HSE run on monoclinic Sr₅CrN₅ (strontium chromium nitride) (space group C2/m) finished: theoretical minimum direct band gap = 0.77 eV, theoretical electronic band gap E_g with SOC included = 0.59 eV
HSE run on monoclinic Ca₄AsTe₂Cl (space group P2/m) finished: theoretical minimum direct band gap = 1.70 eV, theoretical electronic band gap E_g with SOC included = 1.55 eV, theoretical E_g^dir (with SOC) = 1.55 eV
HSE run on YAgOSe (space group P4/nmm) finished: theoretical minimum direct band gap = 2.01 eV, theoretical electronic band gap E_g with SOC included = 1.91 eV
HSE run on tetragonal Cs₂OsBr₂Cl₄ (space group I4/mmm) finished: theoretical minimum direct band gap = 1.59 eV
HSE run on rhombohedral SrRu₂O₈ (strontium ruthenium oxide) (space group R-3) finished: theoretical minimum direct band gap = 1.38 eV
HSE run on trigonal Na₂Tl₃RhF₉ (sodium thallium rhodium fluoride) (space group P-3m1) finished: theoretical minimum direct band gap = 0.81 eV
HSE run on triclinic Rb₄CdSi₂O₇ (space group P-1) finished: theoretical minimum direct band gap = 4.03 eV, theoretical electronic band gap E_g with SOC included = 3.89 eV
HSE run on triclinic C₂₀H₂₈N₆O₆ (space group P-1) finished: theoretical minimum direct band gap = 4.16 eV, theoretical electronic band gap E_g with SOC included = 4.11 eV